DFT results

crystal	space group	system	method	remark	result
H-covered diamond(001)-2×1	-	reaction H(g) + H* → H2(g) (abstraction by a radical) at a surface C atom, 1.01 nm² cell	ωB97M-V//r2SCAN+rVV10	not checked against measurements	reactant adsorption energy (negative if bound) 0.08 eV; reaction energy after desorption of the gaseous product, relative to the separated reactants 0.13 eV; reaction energy from separated reactants to adsorbed products, before desorption 0.05 eV; energy required to desorb the gaseous product 0.08 eV
surface reaction SiHCl3_ads → SiHCl2_ads + Cl_ads on single-crystal Rh(111)	-	-	rev-vdW-DF2	it probably has a faster way to split	Si-Cl bond length in the transition state (breaking bond) 2.09 Å; magnitude of the imaginary vibrational wavenumber at the saddle point, slab kept rigid 139 cm-1; net atomic Bader charges summed over the adsorbate in the transition state -0.02 e; zero-point energy correction to the forward activation energy -0.01 eV
otherwise unpassivated Si(001)-(2×1)	-	reaction SiH2CH3* → SiH(CH3)* + H* (decomposition of an adsorbed fragment; the group's H moves to a surface Si atom that is bonded to its site, and its Si atom bonds to a surface Si atom that is bonded to its site) at neighbouring atoms of two dimers in one row (Si-SiH2CH3 and Si-H), A = 2.36 nm² per surface cell	r2SCAN+rVV10	not checked against measurements; a bare dimer is flat rather than buckled in some state; a structure isn't fully relaxed; its electronic state is in doubt	ΔE to the best-site product found -0.90 eV
TaN	P-6m2	vacancy-mediated Ni diffusion, substitutional on the N site, paired with V_N	RPBE on r2SCAN geometries	not checked against measurements; may not be converged with the cell's size	E_b(solute–vacancy), with E_b > 0 for attraction 1.04 eV